| Crystal | Symmetry | Case | Functional | Remark | Result |
|---|---|---|---|---|---|
| Mg₃RhAg | #63 | - | SCAN+rVV10 | - | DOS near E_F (about ±0.4 eV) 0.374 states/eV per atom |
| Y₂Ir₅P₂ | #123 | neutral Ir vacancy (V_Ir) (12-fold site), 36-site supercell | GGA-PBEsol | - | DOS near E_F (about ±0.4 eV) 0.398 states/eV per atom |
| Nb₆PtAg | #200 | Au-for-Ag substitution (Au_Ag), substituted fraction x = 1/4 | r²SCAN+rVV10 | - | DOS near E_F (about ±0.4 eV) 1.019 states/eV per atom |
| Ti₄NbN₄ | #87 | - | HSE12 | - | DOS near E_F (about ±0.4 eV) 0.288 states/eV per atom |
| Ba₂Zn₄In₃Sn | #115 | Au-for-Zn substitution (Au_Zn) (site 2 of 3), substituted fraction x = 1/16 | HSE | - | DOS near E_F (about ±0.4 eV) 0.359 states/eV per atom |
| Zr₅Te₆ | #164 | I-for-Te substitution (I_Te) (site 1 of 3), substituted fraction x = 1/18 | r²SCAN-L | - | DOS near E_F (about ±0.4 eV) 0.628 states/eV per atom |
| Fe₂CoNi₄ | #139 | Ru-for-Fe substitution (Ru_Fe), 10% Ru-doped | vdW-DF2 | - | DOS near E_F (about ±0.4 eV) 1.438 states/eV per atom; spin polarisation near the Fermi level -18.85 %; net spin magnetic moment per cell 35.42 μ_B; maximum local spin moment 2.192 μ_B |
| Sc2PdCu | P4/mmm | - | GGA-PBEsol | - | DOS near E_F (about ±0.4 eV) 0.782 states/eV per atom |
| La₄AgAu₃Si₄ | #44 | - | r²SCAN+D3(BJ)+SOC | - | DOS near E_F (about ±0.4 eV) 0.460 states/eV per atom |
| ScAg2In | Fm-3m | - | WC | doubtful | DOS near E_F (about ±0.4 eV) 0.457 states/eV per atom |
| HfTaW2Si2 | Fmm2 | - | vdW-DF2 | - | DOS near E_F (about ±0.4 eV) 0.672 states/eV per atom |
| Pt2Ag3 | R-3m | Cu substituting for Ag (next to 6 Ag and 6 Pt), 1 in 21 | r²SCAN | - | DOS near E_F (about ±0.4 eV) 0.377 states/eV per atom |
| Sn2Si6C2Ge5P | Cm | middle pair | GGA-PBEsol | - | DOS near E_F (about ±0.4 eV) 0.158 states/eV per atom; pairwise interaction energy ΔE_int (positive = repulsive) -0.040 eV |
| ordered Hf₀.₅Zr₀.₅SeTe | #164 | Sb-for-Se substitution (Sb_Se) (next to 3 Hf), substituted fraction x = 1/16 | r²SCAN+SOC | - | DOS near E_F (about ±0.4 eV) 0.186 states/eV per atom |
| LaPt3Sn | P4mm | neutral La interstitial, 30-atom cell | r²SCAN | - | DOS near E_F (about ±0.4 eV) 0.452 states/eV per atom |
| Sc₄Ga₃Ge | #25 | neutral Sc-on-Ga antisite defect (Sc_Ga) (site 1 of 3), 32-site supercell | GGA-PBEsol | - | DOS near E_F (about ±0.4 eV) 0.752 states/eV per atom |
| ordered SnS₁.₅Te₀.₅ | #1 | Se-for-Te substitution (Se_Te) (site 1 of 2), substituted fraction x = 1/4 | HSE06+D3(BJ) | - | DOS near E_F (about ±0.4 eV) 0.052 states/eV per atom |
| CaAu₈Al₄ | #12 | - | GGA-PBEsol | - | DOS near E_F (about ±0.4 eV) 0.307 states/eV per atom |
| TiZnIn₂ | #123 | Cu-for-Zn substitution (Cu_Zn), substituted fraction x = 1/8 | r²SCAN+SOC | - | DOS near E_F (about ±0.4 eV) 0.350 states/eV per atom |
| TaNb2 | Cmmm | - | HSE | - | DOS near E_F (about ±0.4 eV) 1.159 states/eV per atom |
| Ti₂VC₂ | #12 | - | r²SCAN | - | DOS near E_F (about ±0.4 eV) 0.538 states/eV per atom |
| La₄Ag₃Cu | #123 | Zn-for-Ag substitution (Zn_Ag) (8-fold site), substituted fraction x = 1/12 | EV93 | - | DOS near E_F (about ±0.4 eV) 1.097 states/eV per atom |
| SnGe₂ | #119 | Al-for-Ge substitution (Al_Ge) (next to 4 Sn), substituted fraction x = 1/20 | optPBE-vdW | - | DOS near E_F (about ±0.4 eV) 0.160 states/eV per atom |
| γ-titanium aluminide | #123 | As-for-Al substitution (As_Al), 6.25% As-doped | HSE12 | - | DOS near E_F (about ±0.4 eV) 0.467 states/eV per atom |